DFT results

Co3Ir4V [I4/mmm, tetragonal] by DFT-PBEsol -> polycrystalline shear wave velocity 3.297 km s⁻¹, θ_D from the mean sound velocity 469.9 K
Sn2AgSb [Imma, orthorhombic] by PET-MAD-S 1.6 (machine-learned potential) -> polycrystalline shear wave velocity 1.509 km s⁻¹, θ_D from the mean sound velocity 170.2 K